Task: estimate the r2SCAN result for PbAl2SnO6 (space group Amm2).
Answer: mean atomic volume 11.3 Å^3/atom

Task: estimate the PBEsol result for AuSn (space group P6/mmm) (on the lattice of CuSn) (remark: doubtful).
Answer: electronic DOS in a window of about ±0.2 eV centered on the Fermi energy 0.363 states/eV per atom